Simulation summary

SiH3/CoSi(100) adsorption system (Co/Si-terminated, 4.3 PF3/nm² preadsorbed), slab area 1.17 × 10⁻¹⁴ cm² per cell by RPBE//rev-vdW-DF2 (remark: the same calculation in rev-vdW-DF2 missed its lab check on clean surfaces) -> formation energy relative to SiH4(g) and H2(g) -0.03 eV, weakening of adsorption relative to the clean surface (positive if weaker) 0.62 eV
Al(ads) on Rh(100) by rev-vdW-DF2 (remark: this method missed its lab check) -> E_f vs. bulk Al -1.77 eV
CH2CH2OH adsorbed on Mo(110) with a precoverage of 1.8 CH2CHCHCH2 nm⁻², slab area 1.12 × 10⁻¹⁴ cm² per cell by rev-vdW-DF2 (remark: this method missed its lab check on clean surfaces; the layer has a lower arrangement that the search missed) -> reaction energy to form it from the gases CH4, H2O and H2 1.10 eV, weakening of adsorption relative to the clean surface (positive if weaker) 0.21 eV
atomic H adsorbed on Si-terminated PtSi(011) (axes b < a < c) precovered with 17.7 Pt per nm², slab area 1.58 × 10⁻¹⁴ cm² per cell by r2SCAN+rVV10//rev-vdW-DF2 (remark: the same calculation in rev-vdW-DF2 missed its lab check on clean surfaces) -> formation energy with H2(g) as the reference state -0.45 eV, weakening of adsorption relative to the clean surface (positive if weaker) 0.37 eV
N vacancy near the interface of SiO2 deposited on the polar faces of Al0.25Ga0.75N, 0.7 Å into the Al0.25Ga0.75N from interface 2, the N face, (000-1), of Al0.25Ga0.75N against SiO2, at a site bonded to 1 Al + 2 Ga + 1 Si, Fermi level at the VBM of Al0.25Ga0.75N, against N2 molecules by hybrid DFT (HSE06) (remark: one site in one model; the defect moves or rebonds away from this site; not checked against measurements) -> formation energy, charge state +1 -0.23 eV, formation energy, charge state 0 3.45 eV, formation energy, charge state -1 7.31 eV
O vacancy near the interface of Hf0.5Zr0.5O2 on SiO2 on Si(001), 3.6 Å into the amorphous Hf0.5Zr0.5O2 from interface 2, the first interface of SiO2 with Hf0.5Zr0.5O2, at a site bonded to 1 Hf + 3 Zr, Fermi level at the VBM of Si, against O2 molecules by hybrid DFT (HSE06) (remark: one site in one model; not checked against measurements) -> formation energy, charge state 0 5.09 eV
Al(CH3)2Cl2 adsorbed on Al/Cu-terminated θ-CuAl2 (101) slab by RPBE//rev-vdW-DF2 (remark: the same calculation in rev-vdW-DF2 missed its lab check) -> formation energy referenced to solid Al and gas-phase CH4, HCl and H2 -1.17 eV
SiH2I on δ-Ni2Si(100) in the b < a < c setting, Ni-terminated, precovered with PF3 (2.9 nm⁻²), slab area 1.05 × 10⁻¹⁴ cm² per cell by rev-vdW-DF2 (remark: this method missed its lab check on clean surfaces; the layer rearranges into a higher form than its reference, and a lower one may exist) -> reaction energy to form it from the gases SiH4, HI and H2 -2.58 eV
V_As near the Al2O3/InAs(001) interface (In-terminated InAs), 2.0 Å into the InAs from interface 1, the upper cation-terminated (001) face of InAs against Al2O3, at a site bonded to 4 In, Fermi level at the VBM of InAs, against grey As by hybrid DFT (HSE06) (remark: one site in one model; includes a wider rearrangement of the stack; the defect moves or rebonds away from this site; not converged with the cell's size; not checked against measurements) -> formation energy, charge state +3 0.34 eV, formation energy, charge state +2 0.73 eV
AlCl3F adsorbed on the ZrAl3(110) surface, D0₂₃ structure, Al-terminated by r2SCAN+rVV10//rev-vdW-DF2 (remark: the same calculation in rev-vdW-DF2 missed its lab check; some starts fell apart, so it may be short-lived) -> formation energy referenced to solid Al and gas-phase HCl, HF and H2 -7.26 eV
interstitial C near the interface of SiO2 on 4H-SiC(11-20), 2.5 Å into the amorphous SiO2 from interface 2, bonded to 2 O + 1 Si at charge +2, bonded to 2 O + 1 Si at charge -2, Fermi level at the VBM of 4H-SiC, against graphite by DFT (r2SCAN) (remark: one site in one model; includes a wider rearrangement of the stack; not checked against measurements) -> formation energy, charge state 0 3.06 eV
OH on NiSi2(111) with Si termination and an O precoverage of 10.4 per nm², slab area 1.15 × 10⁻¹⁴ cm² per cell by rev-vdW-DF2 (remark: this method missed its lab check on clean surfaces; the surface itself rearranges; the layer rearranges into a lower form than its reference; may include a further rebuilding of the surface) -> formation energy relative to H2O(g) and H2(g) -1.27 eV, weakening of adsorption relative to the clean surface (positive if weaker) -0.13 eV
adsorbed CHCHCHCHCHCH on Pt(111) by r2SCAN+rVV10//rev-vdW-DF2 (remark: the same calculation in rev-vdW-DF2 missed its lab check) -> formation energy relative to CH4(g) and H2(g) 5.59 eV
interstitial hydrogen close to the interface of o-HfO2(100) with amorphous Al2O3, 1.5 Å into the orthorhombic HfO2 from interface 1, bonded to 1 Hf + 1 O at charge +1, bonded to 2 Hf at charge -1, Fermi level at the VBM of orthorhombic HfO2, against H2 molecules by HISS (remark: one site in one model; the H stays a proton, with its electrons on the stack's own atoms; not checked against measurements) -> formation energy, charge state 0 2.68 eV
SiIN(C(CH3)(NCH3))(CH3)/NiSi(010) (Ni/Si-terminated, b < a < c) by optB88-vdW//rev-vdW-DF2 (remark: the same calculation in rev-vdW-DF2 missed its lab check) -> formation energy with gas-phase CH4, NH3, SiH4, HI and H2 molecules as reference 0.74 eV
SiH2I adsorbed on Ru/Si-terminated CsCl-type RuSi(110) precovered with 2.1 tmm per nm², 0.97 nm² cell, tmm: trimethylenemethane by r2SCAN+rVV10//rev-vdW-DF2 (remark: the same calculation in rev-vdW-DF2 missed its lab check on clean surfaces) -> reaction energy to form it from the gases SiH4, HI and H2 -2.62 eV, weakening of adsorption relative to the clean surface (positive if weaker) -0.20 eV
Cu_i near the a-SiO2/a-InGaZnO4 interface, 0.2 Å into the amorphous InGaZnO4 from interface 2, bonded to 4 O at charge +3, bonded to 2 O at charge +1, Fermi level at the VBM of amorphous InGaZnO4, against fcc Cu by DFT (r2SCAN) (remark: one site in one model; not converged with the cell's size; not checked against measurements) -> formation energy, charge state +2 -2.10 eV
an O vacancy near the interface of orthorhombic HfO2(100) on amorphous SiO2, 4.5 Å into the orthorhombic HfO2 from interface 2, at a site bonded to 3 Hf, Fermi level at the VBM of orthorhombic HfO2, against O2 molecules by hybrid DFT (HSE06) (remark: one site in one model; not checked against measurements) -> formation energy, charge state +2 -0.95 eV, formation energy, charge state +1 2.59 eV, formation energy, charge state 0 6.63 eV, formation energy, charge state -1 11.97 eV, formation energy, charge state -2 17.30 eV
CH3CNC(CH2)CH2 adsorbed on CoSi2(110) exposing both Co and Si atoms by optB88-vdW//rev-vdW-DF2 (remark: the same calculation in rev-vdW-DF2 missed its lab check; the surface itself rearranges) -> reaction energy to form it from the gases CH4, NH3 and H2 4.42 eV
interstitial O in amorphous InGaZnO4 (cooled at 270 K/ps), at a site where it rests at charge 0 as a peroxide ion, with O bonded to Ga at 1.84 Å, Zn at 2.01 Å, and O bonded to In at 2.13 Å, Fermi level at the conduction band minimum, against ½O2 by HISS (remark: a learned potential made the glass; not checked against measurements, and a related check on crystals missed; one site in one model) -> formation energy of the defect in the -2 charge state -2.13 eV
adsorbed CH3CH2O on Ir(111) with preadsorbed Cl at 7.8 atoms/nm², slab area 1.03 × 10⁻¹⁴ cm² per cell by RPBE//rev-vdW-DF2 (remark: the same calculation in rev-vdW-DF2 missed its lab check on clean surfaces; the layer rearranges into a higher form than its reference, and a lower one may exist; the search may have missed a lower arrangement of the layer) -> reaction energy to form it from the gases CH4, H2O and H2 3.42 eV, weakening of adsorption relative to the clean surface (positive if weaker) 0.78 eV
In substituting for As near the interface between HfO2 and In-terminated InAs(001), 5.0 Å into the InAs from interface 2, the lower cation-terminated (001) face of InAs against HfO2, at a site bonded to 4 In, Fermi level at the VBM of InAs, against tetragonal In and grey As by DFT (r2SCAN) (remark: one site in one model; includes a wider rearrangement of the stack; its depth differs with its charge; not checked against measurements) -> formation energy, charge state +4 3.24 eV
NiN adsorbed on Al-terminated NiAl(100) by optB88-vdW//rev-vdW-DF2 (remark: the same calculation in rev-vdW-DF2 missed its lab check) -> ΔE_f (vs. Ni(s), NH3(g), H2(g)) -0.10 eV
O vacancy near the interface of amorphous SiO2 on single-layer MoS2, site with bonds to 2 Si in the amorphous SiO2 layer, 3.2 Å from interface 2, E_F at the top of the monolayer MoS2 valence band, with respect to O2 molecules by HISS (remark: one site in one model; not converged with the cell's size; not checked against measurements) -> formation energy, charge state +2 7.06 eV
interstitial O near the interface of amorphous Al2O3 on amorphous SiO2, 4.7 Å into the amorphous Al2O3 from interface 1, bonded to 2 Al + 1 O at charge +1, bonded to 3 Al at charge -2, Fermi level at the VBM of amorphous Al2O3, against O2 molecules by HISS (remark: one site in one model; includes a wider rearrangement of the stack; its depth differs with its charge; not checked against measurements) -> formation energy, charge state +1 0.03 eV
oxygen vacancy near the SiO2/Si(110) interface, a-SiO2, 0.7 Å from interface 1, 2-Si-bonded site, E_F at Si VBM, chemical potential from the O2 molecule by DFT (r2SCAN) (remark: one site in one model; not checked against measurements) -> formation energy, charge state 0 5.06 eV
CH3CH2O on Ru(0001) with 2.9 TMM nm⁻² preadsorbed, 1.02 nm² cell, tmm: trimethylenemethane by optB88-vdW//rev-vdW-DF2 (remark: the same calculation in rev-vdW-DF2 missed its lab check on clean surfaces) -> reaction energy to form it from the gases CH4, H2O and H2 1.24 eV, weakening of adsorption relative to the clean surface (positive if weaker) 0.62 eV
CH2CHCH2 adsorbed on Si-terminated MnP-type RhSi(011) (axes b < a < c) precovered with 10.1 Si per nm², 1.58 nm² cell by RPBE//rev-vdW-DF2 (remark: the same calculation in rev-vdW-DF2 missed its lab check on clean surfaces; the surface itself rearranges; an adsorbed state may be short-lived; the search may have missed a lower arrangement of the layer) -> formation energy relative to CH4(g) and H2(g) 3.07 eV, weakening of adsorption relative to the clean surface (positive if weaker) 0.02 eV
interstitial H near the interface of amorphous Al2O3 on bixbyite In2O3(001), 2.6 Å into the bixbyite In2O3 from interface 2, bonded to 1 O at charge +1, bonded to 1 In at charge -1, Fermi level at the VBM of bixbyite In2O3, against H2 molecules by DFT (r2SCAN) (remark: one site in one model; not checked against measurements) -> formation energy, charge state +1 -2.02 eV, formation energy, charge state 0 2.49 eV, formation energy, charge state -1 4.02 eV
Si vacancy near the heterointerface of Si0.5Ge0.5 coherently grown on Si(001), 7.5 Å into the Si from interface 1, at a site bonded to 4 Si, Fermi level at the VBM of Si0.5Ge0.5, against Si by DFT (r2SCAN) (remark: one site in one model; not checked against measurements) -> formation energy, charge state +2 4.84 eV, formation energy, charge state +1 4.39 eV, formation energy, charge state 0 4.00 eV, formation energy, charge state -1 4.04 eV, formation energy, charge state -2 4.20 eV
CCCCC on Al/Co-terminated CoAl(110) with 3.3 preadsorbed I atoms/nm², slab area 0.91 × 10⁻¹⁴ cm² per cell by r2SCAN+rVV10//rev-vdW-DF2 (remark: the same calculation in rev-vdW-DF2 missed its lab check on clean surfaces; the slab's lower magnetic state isn't used) -> formation energy relative to CH4(g) and H2(g) 10.00 eV, weakening of adsorption relative to the clean surface (positive if weaker) 0.94 eV
Ti(cyclo[CCHCHCHCH])Cl3 adsorbed on Si/Ti-terminated C54-TiSi2(131) (axes a < b < c) by optB88-vdW//rev-vdW-DF2 (remark: the same calculation in rev-vdW-DF2 missed its lab check; an adsorbate's ring lies on the surface, and has nearly left its metal; close to its periodic image, so may depend on the cell's size; some starts fell apart, so it may be short-lived) -> formation energy referenced to solid Ti and gas-phase CH4, HCl and H2 -1.68 eV